Computed values

Crystal & System & Theory & Remark & ΔEB(Zn 2p) with respect to the pristine-film Zn average [eV] \\
\hline
amorphous InGaZnO4 & Zn atom (neighbours O at 1.94, 1.97 and 1.98 Å; H at 1.62 Å; nearest metal Ga at 2.91 Å; 1.62 Å from the defect) at interstitial H (charge -1; as H on metal; nearest metals Zn at 1.6 Å, Ga at 1.7 Å, Zn at 3.0 Å, Zn at 3.2 Å and Ga at 3.3 Å) & HSE06 ΔSCF on r²SCAN geometries & not checked against measurements; a learned potential made the glass; usually not the lowest form at this charge; without the cell's charged background, about 0.2 eV higher per unit of positive charge & -0.03 \\